Relaxed structures from a DFT study of interstitial O at the Si core of the basal 90° Shockley partial in SiC (P63mc)

They can include metastable forms and reference structures, such as a clean host or a free molecule. Learned potentials proposed many of the starting structures, and made any amorphous part.

The defect in the dipole's cell (C448OSi448, charge +2), relaxed in r2SCAN:
897
Lattice="19.5527 -20.1928 -1.5565 17.7566 20.1928 1.5522 0 0 12.3107" pbc="T T T"
Si 8.969 -2.387 -0.184
C 8.884 -5.507 -0.063
C 17.593 -17.954 -0.009
Si 19.391 -17.334 -0.006
C 19.466 -15.444 -0.008
Si 15.978 -14.755 -0.012
Si 21.256 -14.822 -0.01
C 15.986 -12.88 -0.012
C 21.288 -12.922 -0.012
Si 14.215 -12.261 -0.012
Si 19.52 -12.283 -0.011
Si 24.855 -12.314 -0.019
C 14.205 -10.395 -0.012
C 19.519 -10.395 -0.01
C 24.862 -10.402 -0.014
Si 12.428 -9.785 -0.015
Si 17.742 -9.76 -0.01
Si 23.077 -9.766 -0.011
Si 28.43 -9.762 -0.015
C 12.407 -7.915 -0.02
C 17.713 -7.871 -0.009
C 23.06 -7.858 -0.008
C 28.432 -7.826 -0.008
Si 8.878 -7.354 -0.036
Si 14.165 -7.278 -0.012
Si 19.48 -7.243 -0.008
Si 24.837 -7.222 -0.009
Si 30.218 -7.189 -0.007
C 14.122 -5.404 -0.008
C 19.424 -5.354 -0.006
C 24.794 -5.317 -0.008
C 30.229 -5.245 -0.002
Si 10.638 -4.887 -0.019
Si 5.405 -4.816 -0.021
Si 15.865 -4.747 -0.005
Si 21.185 -4.715 -0.008
Si 26.572 -4.674 -0.002
Si 32.06 -4.673 -0.005
C 10.648 -3.056 -0.008
C 5.487 -2.93 -0.018
C 15.766 -2.856 0.003
C 21.071 -2.818 -0.011
C 26.462 -2.778 0.003
C 32.125 -2.759 -0.003
Si 13.981 -2.253 0.005
Si 3.789 -2.241 0.012
Si 19.251 -2.202 -0.004
Si 24.592 -2.158 -0.011
Si 30.332 -2.06 -0.011
C 13.781 -0.365 0.029
C 19.05 -0.316 -0.003
C 36.006 -0.298 0.006
C 4.056 -0.348 0.073
Si 5.936 0.241 0.124
Si 11.988 0.23 0.072
Si 27.47 0.513 0.245
Si 9.404 0.204 1.203
C 8.068 -3.031 1.363
C 8.97 2.095 1.414
C 20.242 -17.978 1.536
Si 16.766 -17.301 1.533
C 22.127 -15.466 1.531
C 16.822 -15.419 1.53
Si 23.928 -14.853 1.523
Si 18.603 -14.798 1.531
C 13.328 -12.876 1.527
C 18.629 -12.907 1.529
C 23.956 -12.941 1.522
Si 16.867 -12.268 1.529
Si 22.182 -12.299 1.527
C 11.548 -10.41 1.524
C 16.86 -10.391 1.529
C 22.187 -10.4 1.528
C 27.537 -10.408 1.522
Si 9.77 -9.808 1.52
Si 15.084 -9.769 1.527
Si 20.405 -9.764 1.529
Si 25.756 -9.762 1.526
C 9.76 -7.946 1.51
C 15.057 -7.89 1.526
C 20.38 -7.866 1.531
C 25.749 -7.839 1.53
Si 11.524 -7.323 1.525
Si 16.817 -7.254 1.53
Si 22.153 -7.237 1.531
Si 27.533 -7.193 1.533
C 6.252 -5.461 1.516
C 11.502 -5.464 1.529
C 16.763 -5.37 1.533
C 22.099 -5.341 1.534
C 27.513 -5.263 1.543
Si 8.025 -4.879 1.457
Si 13.234 -4.785 1.53
Si 18.515 -4.728 1.534
Si 23.868 -4.7 1.535
Si 29.308 -4.593 1.533
C 2.885 -2.873 1.543
C 13.162 -2.895 1.543
C 18.403 -2.834 1.537
C 23.75 -2.796 1.539
C 29.278 -2.597 1.535
Si 6.37 -2.361 1.527
Si 11.39 -2.31 1.527
Si 16.6 -2.216 1.544
Si 21.911 -2.186 1.537
Si 33.096 -2.167 1.531
C 21.679 -0.301 1.536
C 33.334 -0.262 1.523
Si 19.877 0.324 1.541
Si 24.924 0.368 1.542
Si 35.174 0.353 1.538
Si 30.266 0.619 1.497
C 19.725 2.215 1.543
C 24.952 2.267 1.546
C 30.217 2.431 1.539
Si 5.191 2.795 1.545
Si 10.754 2.758 1.516
Si 16.152 2.822 1.547
Si 21.466 2.857 1.541
Si 31.959 2.993 1.533
C 5.254 4.696 1.536
C 10.69 4.662 1.531
C 16.069 4.713 1.543
C 21.4 4.739 1.543
C 26.67 4.823 1.549
C 31.968 4.842 1.54
Si 7.062 5.307 1.509
Si 12.471 5.318 1.54
Si 17.838 5.354 1.542
Si 23.149 5.389 1.544
Si 28.431 5.459 1.541
C 7.079 7.229 1.527
C 12.444 7.231 1.541
C 17.798 7.249 1.542
C 23.122 7.267 1.542
C 28.428 7.317 1.541
Si 10.655 7.856 1.538
Si 16.012 7.871 1.543
Si 21.342 7.88 1.542
Si 26.651 7.913 1.542
C 10.655 9.778 1.543
C 16.004 9.768 1.544
C 21.329 9.758 1.541
C 26.643 9.77 1.535
Si 14.226 10.407 1.545
Si 19.557 10.392 1.543
Si 24.865 10.378 1.537
C 24.862 12.244 1.534
C 14.245 12.318 1.549
C 19.569 12.284 1.545
Si 16.036 12.931 1.549
Si 21.345 12.894 1.542
C 21.385 14.777 1.544
Si 27.264 -2.126 1.562
C 11.153 -0.42 1.593
C 1.347 -0.317 1.554
C 16.387 -0.331 1.56
C 26.571 -0.32 1.61
Si 3.159 0.302 1.57
Si 14.565 0.286 1.584
O 28.68 0.3 1.563
C 3.36 2.193 1.553
C 14.382 2.179 1.551
Si 26.669 2.976 1.554
C 16.087 14.829 1.553
Si 17.888 15.449 1.551
C 17.997 17.348 1.559
Si 16.251 17.997 1.557
C 6.745 -0.525 1.759
C 8.275 -0.529 2.471
Si 8.804 -2.359 2.906
Si 8.878 -7.342 3.044
C 8.873 -5.483 3.02
Si 10.612 -4.831 3.049
Si 27.496 0.527 2.96
Si 7.947 2.719 2.972
C 7.958 4.642 3.027
C 17.591 -17.958 3.072
Si 19.389 -17.336 3.074
C 19.463 -15.446 3.07
Si 15.962 -14.773 3.068
Si 21.254 -14.821 3.068
C 15.978 -12.894 3.066
C 21.286 -12.921 3.066
Si 14.212 -12.266 3.068
Si 19.517 -12.285 3.068
Si 24.857 -12.316 3.059
C 14.206 -10.4 3.066
C 19.518 -10.396 3.069
C 24.863 -10.403 3.065
Si 12.43 -9.79 3.062
Si 17.741 -9.762 3.069
Si 23.078 -9.766 3.067
Si 28.429 -9.762 3.063
C 12.413 -7.925 3.058
C 17.712 -7.873 3.069
C 23.061 -7.858 3.07
C 28.432 -7.827 3.071
Si 14.167 -7.28 3.063
Si 19.479 -7.245 3.071
Si 24.839 -7.221 3.07
Si 30.219 -7.192 3.065
C 14.125 -5.405 3.065
C 19.421 -5.355 3.074
C 24.796 -5.316 3.077
C 30.231 -5.251 3.066
Si 5.406 -4.822 3.065
Si 15.865 -4.744 3.072
Si 21.182 -4.718 3.075
Si 26.575 -4.667 3.094
Si 32.062 -4.68 3.068
C 5.493 -2.944 3.073
C 10.57 -2.937 3.057
C 15.763 -2.852 3.08
C 21.063 -2.823 3.079
C 26.471 -2.763 3.13
C 32.129 -2.767 3.069
Si 3.784 -2.251 3.082
Si 13.972 -2.246 3.087
Si 19.246 -2.202 3.079
Si 24.592 -2.163 3.094
Si 30.336 -2.097 3.067
C 3.974 -0.352 3.111
C 13.696 -0.364 3.142
C 19.037 -0.317 3.08
C 24.238 -0.283 3.116
C 36.004 -0.297 3.08
C 30.742 -0.195 3.081
Si 5.769 0.239 3.147
Si 0.517 0.324 3.096
Si 17.237 0.311 3.089
Si 22.462 0.344 3.103
Si 32.607 0.404 3.093
C 6.073 2.129 3.068
C 11.663 2.121 3.087
C 17.069 2.204 3.084
C 22.353 2.235 3.085
C 32.735 2.285 3.086
C 27.556 2.353 3.082
Si 2.501 2.831 3.095
Si 13.453 2.784 3.091
Si 18.822 2.841 3.082
Si 24.081 2.896 3.082
Si 29.303 2.999 3.065
C 13.378 4.684 3.081
C 18.743 4.727 3.081
C 24.042 4.768 3.085
C 29.309 4.841 3.081
Si 9.762 5.28 3.065
Si 15.157 5.337 3.083
Si 20.501 5.369 3.081
Si 25.786 5.43 3.09
Si 31.082 5.453 3.077
C 9.759 7.211 3.075
C 15.122 7.242 3.082
C 20.465 7.256 3.08
C 25.774 7.294 3.082
Si 7.979 7.861 3.07
Si 13.332 7.864 3.082
Si 18.683 7.876 3.081
Si 23.995 7.894 3.08
Si 29.312 7.925 3.079
C 13.328 9.774 3.083
C 18.671 9.763 3.082
C 23.983 9.759 3.077
Si 11.549 10.425 3.081
Si 16.897 10.399 3.083
Si 22.21 10.384 3.079
C 16.915 12.299 3.085
C 22.214 12.264 3.08
C 11.559 12.357 3.085
Si 18.697 12.916 3.084
Si 23.987 12.864 3.073
Si 13.359 12.96 3.085
C 18.748 14.807 3.088
C 13.395 14.869 3.087
Si 20.536 15.424 3.085
Si 15.212 15.472 3.089
C 15.308 17.379 3.093
Si 18.911 17.978 3.097
Si 11.817 0.221 3.189
Si 8.34 0.212 4.293
C 8.054 -3.01 4.496
C 8.799 2.081 4.503
C 20.243 -17.978 4.61
C 22.127 -15.465 4.605
C 16.812 -15.429 4.607
Si 23.928 -14.851 4.598
Si 18.597 -14.803 4.608
C 13.327 -12.884 4.606
C 18.626 -12.911 4.606
C 23.956 -12.94 4.598
Si 16.862 -12.275 4.607
Si 22.182 -12.298 4.604
C 11.549 -10.409 4.6
C 16.858 -10.395 4.606
C 22.188 -10.398 4.607
C 27.537 -10.41 4.599
Si 9.77 -9.809 4.595
Si 15.083 -9.768 4.604
Si 20.406 -9.764 4.607
Si 25.757 -9.762 4.604
C 9.761 -7.948 4.582
C 15.056 -7.888 4.604
C 20.382 -7.865 4.609
C 25.752 -7.837 4.609
Si 11.523 -7.321 4.588
Si 16.816 -7.254 4.608
Si 22.156 -7.235 4.61
Si 27.536 -7.193 4.615
C 6.253 -5.467 4.597
C 11.501 -5.458 4.582
C 16.761 -5.37 4.611
C 22.103 -5.34 4.615
C 27.525 -5.258 4.627
Si 8.016 -4.87 4.556
Si 13.24 -4.796 4.604
Si 18.513 -4.728 4.613
Si 23.873 -4.697 4.62
Si 29.328 -4.619 4.61
C 2.887 -2.868 4.622
C 13.175 -2.917 4.614
C 18.4 -2.835 4.619
C 23.757 -2.801 4.634
C 29.331 -2.643 4.612
Si 11.409 -2.363 4.627
Si 6.374 -2.301 4.609
Si 16.599 -2.216 4.621
Si 21.909 -2.189 4.624
Si 33.113 -2.176 4.608
Si 27.413 -2.099 4.639
C 1.363 -0.318 4.643
C 16.4 -0.33 4.629
C 21.639 -0.308 4.623
C 33.373 -0.275 4.622
Si 14.589 0.288 4.643
Si 19.858 0.323 4.625
Si 35.188 0.345 4.624
Si 25.103 0.401 4.593
Si 30.178 0.569 4.616
C 3.375 2.187 4.636
C 14.398 2.182 4.625
C 19.72 2.216 4.622
C 24.983 2.274 4.619
C 30.114 2.366 4.628
Si 10.685 2.685 4.6
Si 5.211 2.781 4.629
Si 16.16 2.825 4.624
Si 21.461 2.862 4.62
Si 26.695 2.959 4.646
Si 31.916 2.952 4.624
C 10.657 4.621 4.611
C 5.262 4.686 4.617
C 16.073 4.715 4.621
C 21.398 4.743 4.62
C 26.679 4.814 4.627
C 31.938 4.809 4.62
Si 7.069 5.293 4.588
Si 12.454 5.298 4.617
Si 17.841 5.356 4.621
Si 23.146 5.399 4.618
Si 28.434 5.452 4.626
C 7.082 7.221 4.605
C 12.436 7.22 4.618
C 17.8 7.251 4.62
C 23.12 7.273 4.617
C 28.43 7.313 4.619
Si 10.653 7.856 4.614
Si 16.013 7.872 4.62
Si 21.341 7.882 4.619
Si 26.653 7.91 4.618
C 10.655 9.779 4.618
C 16.004 9.768 4.621
C 21.328 9.759 4.618
C 26.643 9.767 4.611
Si 14.227 10.409 4.62
Si 19.556 10.393 4.62
Si 24.866 10.379 4.614
C 24.864 12.248 4.611
C 14.244 12.32 4.621
C 19.568 12.283 4.622
Si 16.036 12.932 4.623
Si 21.344 12.893 4.62
C 16.087 14.831 4.624
C 21.385 14.775 4.622
Si 17.888 15.45 4.627
C 17.996 17.351 4.633
Si 16.249 17.997 4.631
C 6.593 -0.405 4.689
C 27.158 -0.209 4.659
Si 3.187 0.296 4.669
C 11.021 -0.534 4.838
C 9.479 -0.556 5.514
Si 8.97 -2.387 5.971
C 17.594 -17.961 6.143
Si 19.39 -17.338 6.148
C 19.464 -15.447 6.145
Si 15.953 -14.784 6.146
Si 21.255 -14.823 6.145
C 15.974 -12.899 6.145
C 21.287 -12.922 6.143
Si 14.212 -12.264 6.143
Si 19.517 -12.285 6.144
Si 24.856 -12.314 6.136
C 14.204 -10.397 6.142
C 19.519 -10.396 6.145
C 24.863 -10.402 6.142
Si 12.428 -9.785 6.139
Si 17.741 -9.763 6.144
Si 23.082 -9.761 6.144
Si 28.431 -9.766 6.14
C 12.406 -7.915 6.135
C 17.713 -7.873 6.146
C 23.07 -7.849 6.147
C 28.437 -7.835 6.147
Si 8.878 -7.355 6.119
Si 14.165 -7.279 6.143
Si 19.48 -7.244 6.148
Si 24.851 -7.209 6.149
Si 30.228 -7.209 6.139
C 8.884 -5.507 6.092
C 14.121 -5.404 6.147
C 30.253 -5.286 6.136
Si 10.638 -4.887 6.136
Si 5.405 -4.816 6.134
Si 32.077 -4.696 6.145
C 10.648 -3.057 6.147
C 5.487 -2.93 6.137
C 32.162 -2.783 6.143
Si 30.377 -2.143 6.139
C 24.282 -0.277 6.104
C 30.683 -0.241 6.133
Si 22.496 0.343 6.131
C 11.689 2.123 6.143
C 22.363 2.236 6.149
Si 7.958 2.722 6.091
C 7.962 4.645 6.126
Si 9.763 5.283 6.145
Si 7.98 7.861 6.146
C 19.421 -5.355 6.152
C 24.822 -5.292 6.156
Si 15.864 -4.747 6.151
Si 21.182 -4.717 6.154
Si 26.61 -4.624 6.179
C 15.764 -2.856 6.159
C 21.061 -2.822 6.161
C 26.57 -2.664 6.221
Si 13.98 -2.252 6.16
Si 3.789 -2.241 6.167
Si 19.244 -2.203 6.161
Si 24.636 -2.142 6.166
C 13.78 -0.365 6.185
C 4.057 -0.349 6.228
C 19.037 -0.317 6.171
C 36.02 -0.302 6.154
Si 11.987 0.23 6.228
Si 0.514 0.323 6.17
Si 17.227 0.311 6.176
Si 32.567 0.385 6.156
C 6.104 2.138 6.185
C 17.068 2.204 6.167
C 32.71 2.264 6.159
C 27.534 2.365 6.207
Si 2.499 2.834 6.169
Si 13.465 2.796 6.155
Si 18.824 2.84 6.163
Si 24.079 2.924 6.152
Si 34.507 2.881 6.162
Si 29.271 2.97 6.197
C 13.383 4.691 6.157
C 18.744 4.727 6.161
C 24.041 4.787 6.151
C 29.305 4.826 6.166
Si 15.16 5.34 6.158
Si 20.503 5.369 6.16
Si 25.791 5.434 6.167
Si 31.072 5.44 6.165
C 9.761 7.213 6.152
C 15.124 7.243 6.158
C 20.466 7.256 6.159
C 25.776 7.297 6.158
Si 13.333 7.863 6.156
Si 18.683 7.876 6.159
Si 23.996 7.894 6.157
Si 29.313 7.927 6.156
C 13.33 9.772 6.157
C 18.671 9.763 6.159
C 23.983 9.759 6.154
Si 11.551 10.42 6.156
Si 16.896 10.399 6.16
Si 22.21 10.384 6.157
C 11.563 12.348 6.156
C 16.914 12.3 6.161
C 22.214 12.263 6.157
Si 18.697 12.916 6.161
Si 23.987 12.861 6.152
Si 13.361 12.954 6.16
C 18.748 14.808 6.164
C 13.402 14.862 6.159
Si 20.537 15.426 6.163
Si 15.217 15.468 6.164
C 15.319 17.371 6.166
Si 18.913 17.978 6.176
Si 5.936 0.241 6.279
Si 27.243 0.55 6.464
Si 9.404 0.204 7.358
C 8.068 -3.031 7.519
Si 8.025 -4.879 7.612
Si 25.127 0.516 7.553
C 8.97 2.095 7.57
C 20.246 -17.979 7.688
C 22.128 -15.467 7.685
C 16.819 -15.425 7.682
Si 23.929 -14.852 7.677
Si 18.6 -14.801 7.683
C 13.331 -12.873 7.682
C 18.628 -12.909 7.683
C 23.957 -12.941 7.677
Si 16.864 -12.272 7.682
Si 22.183 -12.297 7.681
C 11.548 -10.407 7.679
C 16.859 -10.393 7.681
C 22.189 -10.396 7.683
C 27.538 -10.411 7.678
Si 9.77 -9.807 7.676
Si 15.084 -9.769 7.681
Si 20.407 -9.762 7.683
Si 25.758 -9.761 7.681
C 9.76 -7.945 7.665
C 15.057 -7.89 7.681
C 20.385 -7.863 7.686
C 25.757 -7.836 7.686
Si 11.524 -7.323 7.68
Si 16.816 -7.254 7.684
Si 22.16 -7.232 7.686
Si 27.542 -7.196 7.687
C 6.252 -5.461 7.671
C 11.502 -5.464 7.685
C 16.761 -5.371 7.689
C 22.109 -5.336 7.689
C 27.549 -5.266 7.695
Si 13.233 -4.785 7.686
Si 18.512 -4.729 7.69
Si 23.88 -4.686 7.691
Si 29.376 -4.663 7.691
C 2.885 -2.874 7.697
C 13.161 -2.895 7.698
C 18.395 -2.837 7.696
C 23.773 -2.787 7.693
C 29.452 -2.758 7.693
Si 6.369 -2.361 7.682
Si 11.389 -2.31 7.682
Si 16.595 -2.217 7.701
Si 21.929 -2.187 7.692
Si 33.122 -2.18 7.69
Si 27.658 -2.096 7.747
C 11.152 -0.42 7.749
C 1.351 -0.319 7.708
C 16.382 -0.332 7.721
C 21.717 -0.301 7.692
C 33.385 -0.282 7.673
Si 3.161 0.301 7.724
Si 14.562 0.286 7.742
Si 19.895 0.325 7.7
Si 35.191 0.342 7.688
Si 29.955 0.406 7.712
C 3.362 2.192 7.707
C 14.382 2.18 7.707
C 19.735 2.216 7.699
C 30.104 2.294 7.712
C 24.938 2.363 7.698
Si 5.191 2.795 7.7
Si 10.754 2.758 7.672
Si 16.152 2.823 7.704
Si 21.477 2.858 7.696
Si 31.879 2.911 7.706
Si 26.676 2.995 7.742
C 5.255 4.696 7.691
C 10.69 4.662 7.687
C 16.069 4.714 7.699
C 21.405 4.74 7.698
C 26.677 4.843 7.717
C 31.932 4.788 7.698
Si 7.062 5.306 7.664
Si 12.471 5.318 7.695
Si 17.839 5.355 7.699
Si 23.153 5.395 7.702
Si 28.433 5.47 7.7
C 7.08 7.229 7.682
C 12.445 7.23 7.696
C 17.799 7.25 7.698
C 23.124 7.271 7.698
C 28.43 7.325 7.694
Si 10.656 7.855 7.693
Si 16.012 7.871 7.698
Si 21.343 7.882 7.697
Si 26.652 7.915 7.697
C 10.657 9.777 7.696
C 16.004 9.768 7.699
C 21.329 9.759 7.696
C 26.642 9.772 7.69
Si 14.226 10.406 7.698
Si 19.556 10.393 7.698
Si 24.864 10.378 7.693
C 24.862 12.244 7.689
C 14.243 12.317 7.7
C 19.568 12.284 7.7
Si 16.036 12.93 7.701
Si 21.344 12.894 7.697
C 16.087 14.828 7.703
C 21.385 14.776 7.698
Si 17.888 15.447 7.704
C 17.999 17.346 7.71
Si 16.255 17.993 7.709
C 6.744 -0.525 7.914
C 28.187 -0.234 7.861
C 8.275 -0.528 8.627
Si 8.804 -2.359 9.061
Si 7.947 2.719 9.128
C 17.599 -17.957 9.218
Si 19.39 -17.335 9.223
C 19.466 -15.444 9.222
Si 15.971 -14.764 9.221
Si 21.254 -14.821 9.221
C 15.985 -12.886 9.223
C 21.287 -12.92 9.219
Si 14.217 -12.262 9.22
Si 19.519 -12.283 9.221
Si 24.857 -12.315 9.214
C 14.207 -10.396 9.22
C 19.519 -10.394 9.222
C 24.865 -10.403 9.219
Si 12.43 -9.789 9.218
Si 17.741 -9.761 9.221
Si 23.082 -9.762 9.222
Si 28.431 -9.764 9.218
C 12.413 -7.925 9.214
C 17.713 -7.872 9.223
C 23.069 -7.85 9.224
C 28.437 -7.833 9.226
Si 8.877 -7.341 9.199
Si 14.167 -7.28 9.218
Si 19.48 -7.244 9.224
Si 24.85 -7.21 9.224
Si 30.227 -7.206 9.233
C 8.873 -5.482 9.175
C 14.124 -5.405 9.22
C 19.422 -5.355 9.227
C 24.822 -5.296 9.224
C 30.253 -5.282 9.243
Si 5.406 -4.822 9.22
Si 10.611 -4.831 9.205
Si 15.863 -4.745 9.228
Si 21.183 -4.716 9.226
Si 32.081 -4.696 9.233
Si 26.61 -4.635 9.222
C 5.492 -2.944 9.229
C 10.57 -2.937 9.212
C 15.76 -2.853 9.237
C 21.064 -2.823 9.224
C 32.177 -2.795 9.24
C 26.569 -2.696 9.214
Si 3.783 -2.251 9.237
Si 13.97 -2.246 9.243
Si 19.249 -2.204 9.23
Si 24.677 -2.136 9.201
Si 30.411 -2.111 9.233
C 19.049 -0.319 9.23
C 36.018 -0.301 9.234
C 24.46 -0.246 9.169
C 30.848 -0.243 9.184
Si 17.243 0.311 9.243
Si 22.572 0.354 9.212
Si 32.592 0.372 9.215
C 6.073 2.129 9.224
C 11.663 2.121 9.243
C 17.074 2.204 9.239
C 22.372 2.237 9.238
C 32.733 2.264 9.23
Si 2.502 2.831 9.249
Si 13.452 2.784 9.246
Si 18.828 2.841 9.235
Si 34.511 2.882 9.232
Si 29.296 3.019 9.241
C 7.958 4.642 9.182
C 13.378 4.684 9.237
C 18.746 4.727 9.236
C 29.312 4.862 9.232
Si 9.762 5.28 9.221
Si 15.157 5.337 9.238
Si 20.504 5.368 9.236
Si 31.084 5.453 9.236
C 9.76 7.211 9.231
C 15.122 7.241 9.237
C 20.466 7.256 9.236
C 25.775 7.304 9.24
Si 7.98 7.86 9.225
Si 13.333 7.863 9.237
Si 18.683 7.876 9.236
Si 23.995 7.896 9.238
Si 29.314 7.929 9.233
C 13.33 9.773 9.239
C 18.671 9.763 9.237
C 23.982 9.761 9.233
Si 11.551 10.42 9.237
Si 16.896 10.399 9.238
Si 22.209 10.385 9.235
C 11.563 12.348 9.242
C 16.913 12.3 9.24
C 22.213 12.265 9.235
Si 18.696 12.915 9.24
Si 23.986 12.865 9.228
Si 13.362 12.952 9.241
C 18.747 14.807 9.243
C 13.405 14.856 9.243
Si 20.536 15.424 9.24
Si 15.219 15.465 9.245
C 15.326 17.367 9.247
C 3.973 -0.352 9.268
C 13.693 -0.365 9.298
Si 5.768 0.239 9.303
Si 11.816 0.221 9.345
Si 0.521 0.322 9.251
C 27.55 2.378 9.283
Si 24.087 2.915 9.252
C 24.044 4.784 9.25
Si 25.789 5.442 9.252
Si 18.911 17.977 9.252
Si 27.909 0.57 9.556
Si 8.339 0.212 10.449
Si 30.014 0.579 10.618
C 9.761 -7.947 10.738
Si 11.522 -7.32 10.744
C 11.5 -5.458 10.738
Si 8.016 -4.87 10.711
C 8.053 -3.009 10.652
C 23.775 -2.784 10.738
C 21.701 -0.303 10.736
C 8.798 2.081 10.659
Si 7.069 5.293 10.744
C 20.24 -17.976 10.765
Si 16.767 -17.303 10.755
C 22.127 -15.464 10.76
C 16.826 -15.418 10.76
Si 23.927 -14.851 10.753
Si 18.605 -14.798 10.761
C 13.33 -12.872 10.76
C 18.631 -12.906 10.761
C 23.956 -12.94 10.753
Si 16.869 -12.264 10.76
Si 22.182 -12.297 10.758
C 11.548 -10.408 10.758
C 16.861 -10.388 10.761
C 22.188 -10.398 10.759
C 27.537 -10.409 10.755
Si 9.77 -9.807 10.751
Si 15.084 -9.766 10.759
Si 20.406 -9.763 10.761
Si 25.757 -9.761 10.758
C 15.056 -7.887 10.759
C 20.383 -7.864 10.763
C 25.753 -7.837 10.763
Si 16.817 -7.253 10.762
Si 22.157 -7.233 10.763
Si 27.537 -7.192 10.762
C 6.253 -5.467 10.752
C 16.762 -5.37 10.766
C 22.107 -5.336 10.763
C 27.525 -5.259 10.768
Si 13.24 -4.796 10.76
Si 18.514 -4.728 10.767
Si 23.878 -4.689 10.756
Si 29.326 -4.603 10.767
C 2.887 -2.868 10.779
C 13.175 -2.917 10.77
C 18.401 -2.836 10.77
C 29.323 -2.611 10.764
Si 11.408 -2.364 10.783
Si 6.374 -2.301 10.765
Si 16.601 -2.217 10.774
Si 21.927 -2.186 10.753
Si 33.121 -2.17 10.772
Si 27.374 -2.108 10.81
C 6.593 -0.405 10.844
C 1.36 -0.318 10.802
C 16.402 -0.331 10.78
C 33.396 -0.276 10.757
Si 3.186 0.297 10.826
Si 14.59 0.288 10.797
Si 19.89 0.324 10.759
Si 35.19 0.346 10.771
Si 25.151 0.385 10.784
C 3.375 2.187 10.792
C 14.399 2.182 10.779
C 19.727 2.215 10.773
C 24.987 2.272 10.787
C 30.177 2.419 10.763
Si 10.685 2.686 10.755
Si 5.21 2.781 10.784
Si 16.161 2.825 10.777
Si 21.468 2.858 10.773
Si 26.69 2.974 10.805
Si 31.929 2.965 10.766
C 10.657 4.622 10.766
C 5.261 4.686 10.772
C 16.074 4.715 10.775
C 21.4 4.74 10.775
C 26.678 4.827 10.794
C 31.959 4.827 10.772
Si 12.454 5.298 10.772
Si 17.841 5.355 10.775
Si 23.147 5.398 10.781
Si 28.434 5.464 10.777
C 7.082 7.221 10.76
C 12.437 7.22 10.774
C 17.8 7.25 10.775
C 23.12 7.273 10.777
C 28.43 7.322 10.774
Si 10.654 7.856 10.771
Si 16.013 7.872 10.775
Si 21.341 7.882 10.775
Si 26.652 7.916 10.776
C 10.657 9.778 10.776
C 16.005 9.768 10.777
C 21.327 9.759 10.774
C 26.642 9.772 10.768
Si 14.227 10.408 10.778
Si 19.556 10.393 10.776
Si 24.865 10.381 10.77
C 24.863 12.25 10.766
C 14.244 12.319 10.782
C 19.567 12.283 10.778
Si 16.036 12.931 10.781
Si 21.343 12.894 10.775
C 16.087 14.828 10.785
C 21.384 14.775 10.777
Si 17.889 15.449 10.784
C 18 17.348 10.791
Si 16.254 17.994 10.79
C 26.969 -0.251 10.928
C 11.02 -0.534 10.993
C 9.479 -0.555 11.67
C 30.716 -0.167 12.226
Si 7.957 2.722 12.247
C 24.248 -0.279 12.267
Si 0.508 0.326 12.329
Si 17.234 0.311 12.322
Si 22.482 0.342 12.286
Si 32.567 0.401 12.254
C 6.104 2.139 12.34
C 11.69 2.123 12.298
C 17.069 2.203 12.319
C 22.355 2.234 12.31
C 27.569 2.34 12.35
C 32.744 2.286 12.303
Si 2.498 2.835 12.324
Si 13.465 2.796 12.309
Si 18.824 2.839 12.314
Si 24.083 2.893 12.314
Si 29.324 2.998 12.306
C 7.962 4.645 12.282
C 13.383 4.69 12.312
C 18.744 4.725 12.314
C 24.042 4.769 12.316
C 29.312 4.846 12.315
Si 9.762 5.283 12.301
Si 15.16 5.34 12.312
Si 20.502 5.367 12.314
Si 25.784 5.437 12.32
Si 31.088 5.456 12.309
C 9.76 7.213 12.308
C 15.124 7.243 12.314
C 20.465 7.255 12.314
C 25.773 7.3 12.315
Si 7.979 7.861 12.302
Si 13.333 7.863 12.312
Si 18.683 7.876 12.315
Si 23.994 7.896 12.314
Si 29.313 7.928 12.312
C 13.33 9.773 12.315
C 18.671 9.763 12.315
C 23.983 9.761 12.31
Si 11.551 10.421 12.318
Si 16.896 10.399 12.316
Si 22.209 10.384 12.312
C 11.563 12.349 12.326
C 16.914 12.3 12.319
C 22.214 12.264 12.313
Si 18.697 12.916 12.318
Si 23.987 12.862 12.307
Si 13.361 12.955 12.324
C 18.748 14.808 12.321
C 13.403 14.861 12.331
Si 20.536 15.427 12.32
Si 15.218 15.467 12.326
C 15.324 17.369 12.332
Si 18.912 17.978 12.333
